Computed values

Calculations on Li_Zn in K₂MgZn₅O₇ (Pmn2₁) with r2SCAN, against HSE06's band edges yield an acceptor ionisation energy (E_A − E_V) of 0.82 eV and a trap depth of the deepest defect level, relative to the nearest band edge of 0.82 eV.
With r2SCAN, we obtain for CsTi₃O₆ (C2/m) a density of 4.20 g cm⁻³, an atomisation energy per atom of 6.31 eV/atom and a DOS at the Fermi level of 0.361 per eV per atom.
Calculations on TaNb₂O₆ (P4₂/mnm) with PBEsol yield a shear modulus of 102 GPa and a Young's modulus of 267 GPa.
Calculations on Sb₂Te₃ (P3̄c1) with r2SCAN+rVV10 yield an interlayer sliding barrier of 1.01 meV Å⁻².
With HSE06, we obtain for ZnTeO₄ (P2₁/c) a computed minimum direct band gap of 2.55 eV and a bandgap calculated with spin–orbit coupling (SOC) of 2.56 eV.
Calculations on Sr10V6O25 (P-6) with an optimally tuned hybrid with spin-orbit coupling yield a computed bandgap of 4.66 eV.
Calculations on GeSi(101̄3) surface (P3̄m1) with r2SCAN (remark: may be polar) yield a surface formation energy of 1.35 J m-2.
With HSE06, we obtain for monoclinic WO₃ (P2₁/c) a computed minimum direct band gap of 2.93 eV and a bandgap calculated with spin–orbit coupling (SOC) of 2.85 eV. In experiments on it, the smallest direct gap is 3.5 eV (direct optical gap, photoelectrochemical) and the band gap is 2.7 eV (indirect).
With r2SCAN, we obtain for TeSeO₄ (Pmc2₁) a density of 5.00 g cm⁻³, an E_hull (compound itself excluded from the hull) of 33 meV atom⁻¹ and an atomisation energy per atom of 3.56 eV/atom. Experimentally, TeSeO4 (Cc) has a density of 4.927 g/cm³ (X-ray diffraction).
With r2SCAN, we obtain for Sn7GeO16 (Immm) a density of 6.84 g cm⁻³, an E_hull (compound itself excluded from the hull) of 20 meV atom⁻¹ and an atomisation energy per atom of 4.85 eV/atom.
Calculations on Hf₃C₂Sb₂ (R3̄m) with r2SCAN yield a net spin moment of 0.00 μ_B/atom.
With a learned potential (on structures that it relaxed and DFT didn't), we obtain for Mn₃V₂O₈ (P4₃32) (ion: Cu, by: interstitial, directions: 1) a MLFF-predicted migration energy E_m of Cu_i along the easiest route of 1.75 eV.